Computed values

r2SCAN predicts that Cd5Zn3Se6Te2 [R3m] (remark: doubtful: the gap is so narrow that the bands may be inverted) has a directionally averaged hole effective mass (harmonic mean) of 0.246 m₀.
r2SCAN+D3(BJ) gives C$_{2}$H$_{4}$P$_{4}$ [Cc] (at a pressure of 1.5 GPa) a directionally averaged hole effective mass (harmonic mean) of 0.940 m₀.